Calculated properties

We ran GGA-PBEsol on Sr-doped tetragonal (P42/nmc) ZrO2 with Sr on 3.12% of cation sites and compensating vacancies on 1.56% of O sites (epitaxially strained to the (001) plane of the polar phase at 0% biaxial strain, in its own lowest-energy orientation, single Zr31SrO63 SQS) (remark: the same calculation in r2SCAN+rVV10 missed its lab check; the tetragonal cell is distorted, and is tetragonal only on average; functionals disagree widely) and found that its direction-averaged clamped-strain static permittivity is 35.7, its clamped out-of-plane static dielectric constant with the c axis lying in the film plane is 43.7, its lowest principal low-frequency permittivity at constant strain, electronic plus ionic is 21.2, its intermediate principal value of the clamped static dielectric tensor is 41.5 and its highest principal static relative permittivity at constant strain is 44.6.

We ran r²SCAN on Gd-doped tetragonal (P42/nmc) Hf0.5Zr0.5O2 with Gd on 6.25% of cation sites and compensating vacancies on 1.56% of O sites (epitaxially strained to the (111) plane of the polar phase at +2% biaxial strain, in its own lowest-energy orientation, single Hf15Zr15Gd2O63 SQS) (remark: the same calculation in r2SCAN+rVV10 missed its lab check; the tetragonal cell is distorted, and is tetragonal only on average) and found that its direction-averaged clamped-strain static permittivity is 33.9, its out-of-plane static permittivity at fixed strain, fourfold axis about 55° from the film normal is 33.7, its lowest principal low-frequency permittivity at constant strain, electronic plus ionic is 19.7, its intermediate principal value of the clamped static dielectric tensor is 35.7 and its highest principal static relative permittivity at constant strain is 46.3.

When rutile TiO2 with 1 Sr for Ti and 2 F for O in 16 formula units (lowest arrangement found, stress-free, space group P1, the ideal rutile cell's axes a ≤ b, single domain at 0 K and fixed strain) is calculated with DFT-LDA (remark: the same calculation in r2SCAN+rVV10 missed its lab check; the rutile cell can't hold a distortion that may lower it; the cell is polar, so this may be a frozen ferroelectric's response; undoped rutile TiO2 comes out much too soft), the average static dielectric constant is 226, the static dielectric constant ε0 in the a direction is 203, the static κ along the b axis is 190 and the static dielectric tensor component εcc is 286.

When the polar Pca2₁ phase of HfO2 with 18.8 cat.% Sb and compensating vacancies on 4.69% of O sites (zero stress, one Hf26Sb6O61 special quasirandom structure (SQS)) is calculated with HSE, the direction-averaged clamped-strain static permittivity is 23.9, the εaa(0) at fixed strain, a being the long axis is 21.7, the static relative permittivity εr along the b axis at constant strain is 24.7 and the ε33^S (static, polar axis c) is 25.2.

We ran r²SCAN on O-deficient t-Hf0.5Zr0.5O2 (P42/nmc) with 4.69% of O sites vacant and uncompensated (zero stress, one Hf16Zr16O61 special quasirandom structure (SQS)) (remark: the same calculation in r2SCAN+rVV10 missed its lab check) and found that its direction-averaged clamped-strain static permittivity is 73.3, its lowest principal low-frequency permittivity at constant strain, electronic plus ionic is 18.3, its intermediate principal value of the clamped static dielectric tensor is 85.0 and its highest principal static relative permittivity at constant strain is 116.6.

We ran r2SCAN+rVV10 on O-deficient, Er-doped monoclinic ZrO2 (P21/c), 6.25% of cation sites holding Er and 1.56% of O sites empty for charge neutrality (epitaxially strained to the (001) plane of the polar phase at +2% biaxial strain, in its own lowest-energy orientation, single Zr30Er2O63 SQS) (remark: not checked against measurements) and found that its direction-averaged clamped-strain static permittivity is 19.2, its clamped out-of-plane static permittivity, with the long and twofold axes both in the film plane is 21.4, its direction-averaged optical permittivity is 4.77, its lowest principal low-frequency permittivity at constant strain, electronic plus ionic is 16.5, its intermediate principal value of the clamped static dielectric tensor is 19.5 and its highest principal static relative permittivity at constant strain is 21.5.

We ran r2SCAN+rVV10 on HfO2:Ge (25 cat%) in the monoclinic P21/c phase (zero stress, one Hf24Ge8O64 special quasirandom structure (SQS)) (remark: the monoclinic phase is strongly distorted) and found that its direction-averaged clamped-strain static permittivity is 20.8, its lowest principal low-frequency permittivity at constant strain, electronic plus ionic is 15.2, its intermediate principal value of the clamped static dielectric tensor is 19.8 and its highest principal static relative permittivity at constant strain is 27.4.

When perovskite-phase SrTiO3 with Ba occupying 4 of the Sr sites in 8 formula units (one quasi-random cell, (110) film at +2% biaxial strain, space group Cc, pseudocubic axes a ≤ b, single domain at 0 K and fixed strain) is calculated with r2SCAN+rVV10 with PBEsol's Born charges and ε∞ (remark: this method missed its lab check; for one orientation of the dopants; the cell is polar, so this may be a frozen ferroelectric's response; omits the quantum motion that keeps real SrTiO3 non-polar), the average static dielectric constant is 60.7, the static out-of-plane permittivity is 71.1, the static dielectric constant ε0 in the a direction is 68.8, the static κ along the b axis is 68.8 and the static dielectric tensor component εcc is 44.5.

When O-deficient, Ca-doped monoclinic HfO2 (P21/c), 3.12% of cation sites holding Ca and 1.56% of O sites empty for charge neutrality (epitaxially strained to the (001) plane of the polar phase at -2% biaxial strain, in its own lowest-energy orientation, single Hf31CaO63 SQS) is calculated with r²SCAN (remark: not checked against measurements), the direction-averaged clamped-strain static permittivity is 16.7, the static relative permittivity perpendicular to the film plane, strain held fixed, long axis along the normal and twofold axis lying in the plane is 14.6, the direction-averaged optical permittivity is 4.52, the lowest principal low-frequency permittivity at constant strain, electronic plus ionic is 14.1, the intermediate principal value of the clamped static dielectric tensor is 17.7 and the highest principal static relative permittivity at constant strain is 18.2.

We ran GGA-PBEsol on tetragonal (P42/nmc) ZrO2 with Si on 6.25% of the cation sites (clamped to the polar phase's (111) plane at +3% biaxial strain, in its own lowest orientation, one quasi-random Zr30Si2O64 cell) (remark: the same calculation in r2SCAN+rVV10 missed its lab check; the tetragonal cell is distorted, and is tetragonal only on average) and found that its direction-averaged clamped-strain static permittivity is 30.2, its out-of-plane static permittivity at fixed strain, fourfold axis about 55° from the film normal is 23.9, its lowest principal low-frequency permittivity at constant strain, electronic plus ionic is 22.0, its intermediate principal value of the clamped static dielectric tensor is 27.8 and its highest principal static relative permittivity at constant strain is 40.7.

We ran r2SCAN+rVV10 on 6.25 cat.% Gd + 3.12 cat.% Ce co-doped tetragonal ZrO2 (P42/nmc) with compensating O vacancies on 1.56% of O sites (zero stress, one Zr29Gd2CeO63 special quasirandom structure (SQS)) (remark: this method missed its lab check) and found that its direction-averaged clamped-strain static permittivity is 40.0, its lowest principal low-frequency permittivity at constant strain, electronic plus ionic is 22.7, its intermediate principal value of the clamped static dielectric tensor is 45.2 and its highest principal static relative permittivity at constant strain is 52.1.

When Ga-doped tetragonal (P42/nmc) ZrO2 with Ga on 12.5% of cation sites and compensating vacancies on 3.12% of O sites (epitaxially strained to the (111) plane of the polar phase at -2% biaxial strain, in its own lowest-energy orientation, single Zr28Ga4O62 SQS) is calculated with GGA-PBEsol (remark: the same calculation in r2SCAN+rVV10 missed its lab check; the tetragonal cell is distorted, and is tetragonal only on average), the direction-averaged clamped-strain static permittivity is 28.6, the out-of-plane static permittivity at fixed strain, fourfold axis about 55° from the film normal is 27.3, the lowest principal low-frequency permittivity at constant strain, electronic plus ionic is 24.3, the intermediate principal value of the clamped static dielectric tensor is 28.2 and the highest principal static relative permittivity at constant strain is 33.4.